Q: What does DFT-r2SCAN give for VFe2Ni3 (space group P4/mmm)?
A: The magnetization M is 1.16 μB/atom.

Task: estimate the WC result for PtFeRuV (space group Pmmm, no. 47) (remark: doubtful).
Answer: magnetization M 0.45 μB/atom

Q: What does r2SCAN+rVV10 give for NbMnCdZnO6 (space group P1, no. 1) (AFM, alternating (100) planes)?
A: The magnetization M is 0.00 μB/atom.

Task: estimate the DFT (LDA) result for AgSnZnMnSe4 (space group C2) (spins parallel).
Answer: magnetization M 0.51 μB/atom

Task: estimate the DFT (LDA) result for Co3FeHf2 (space group P6_3/mmc, no. 194).
Answer: magnetization M 0.09 μB/atom

Q: What does DFT-PBEsol give for HgFeCd2Te4 (space group Pmm2, no. 25) (+0.75% [010] uniaxial strain)?
A: The magnetization M is 0.00 μB/atom.

Q: What does DFT-r2SCAN give for AuPd3Fe2 (space group P4/mmm, no. 123) (AFM, alternating (110) planes)?
A: The magnetization M is 0.00 μB/atom.

Q: What does DFT (LDA) give for MnCsOSe (space group P4/nmm, no. 129) (remark: not the ground state)?
A: The magnetization M is 1.00 μB/atom.

Task: estimate the DFT-HSE06 result for BiCrCl6 (space group C2) (spins parallel).
Answer: magnetization M 0.38 μB/atom

Task: estimate the mTASK result for SrFe2O6 (space group P-31m) (remark: not the ground state).
Answer: magnetization M 0.67 μB/atom

Q: What does DFT-PBEsol give for manganese silicon telluride (Mn3Si2Te6) (space group P-31c, no. 163) (remark: not the ground state)?
A: The magnetization M is 1.18 μB/atom.

Task: estimate the PBEsol+SOC result for NiPd2 (space group I4/mmm, no. 139) (AFM, alternating (001) planes).
Answer: magnetization M 0.00 μB/atom

Task: estimate the r2SCAN+D3(BJ) result for V2TiWS8 (space group Pmm2).
Answer: magnetization M 0.15 μB/atom

Task: estimate the DFT-r2SCAN result for Al3NiCo4 (space group P4mm, no. 99) ([001]–[100] shear strain: +3.38%).
Answer: magnetization M 0.67 μB/atom

Task: estimate the rSCAN result for Al3NiFe2 (space group P4/mmm, no. 123).
Answer: magnetization M 0.17 μB/atom

Q: What does DFT-PBEsol give for B2 CuTi?
A: The magnetization M is 0.41 μB/atom.

Task: estimate the DFT-HSE06 result for CoFe3Si4 (space group R3, no. 146) (+3.6% (0001) biaxial strain, out-of-plane dimension fixed).
Answer: magnetization M 0.63 μB/atom

Q: What does r2SCAN+rVV10 give for Cu5Pt4Co3 (space group P3m1, no. 156)?
A: The magnetization M is 0.51 μB/atom.

Q: What does mBEEF give for Co2Ni3Mo (space group P-6m2, no. 187)?
A: The magnetization M is 0.91 μB/atom.

Task: estimate the DFT-HSE06 result for Ba2MnMoO6 (space group Fm-3m).
Answer: magnetization M 0.50 μB/atom

Task: estimate the WC result for MnRhCoSi (space group F-43m) (-3% biaxial strain in the (001) plane).
Answer: magnetization M 1.18 μB/atom

Task: estimate the DFT-HSE06 result for Pt3Fe4Mn (space group Pm, no. 6) (+2% (001) biaxial strain, out-of-plane dimension fixed).
Answer: magnetization M 0.00 μB/atom

Task: estimate the DFT-r2SCAN result for Au8Fe (space group I4/mmm, no. 139).
Answer: magnetization M 0.37 μB/atom

Q: What does DFT-r2SCAN give for RhCoCdO4 (space group Pnma, no. 62)?
A: The magnetization M is 0.00 μB/atom.